With DD-PBE0 on HSE06 geometries, we obtain for Al on Zr's site next to Cl on O's site in monoclinic ZrO2 [P21/c] (charge -1, spin 1/2, on the O site with 3 Zr at a mean 2.09 Å, about C1 symmetry, nucleus: Cl with 1 Al at 2.33 Å and 2 Zr at 2.52 to 2.53 Å, part of the defect, 2.52 Å from the atom with the most spin) (remark: the isotropic part lacks core polarization) a ³⁵Cl isotropic HFCC of -0.42 MHz and an anisotropic ³⁵Cl hyperfine parameter b (A∥ = a + 2b) of 0.59 MHz.